DFT results

| compound | system | method | remark | ¹⁷O quadrupole coupling constant (C_Q) [MHz] |
|---|---|---|---|---|
| InGaZnO4 in a low-density amorphous state at 4.75 g/cm³ | O atom (bonded to 1 In, 1 Ga and 1 Zn at 1.83 to 2.09 Å), melt-quench model no. 2, without defects | r2SCAN with semicore states | such values missed their lab check; a learned potential made the glass | 4.91 |